| Crystal | Symmetry | Method | Result |
|---|---|---|---|
| CaAl4S7 | No. 31 | the study of doping limits (r2SCAN, against HSE06's band edges) | n-type doping limit below the conduction-band bottom 1.19 eV |
| zinc-blende beryllium oxide | - | HSE06's gap, shifted by Allen-Heine-Cardona theory (r2SCAN) and a learned potential's expansion (of a structure that only it relaxed) | band gap at 300 K, with r2SCAN's phonons 7.91 eV |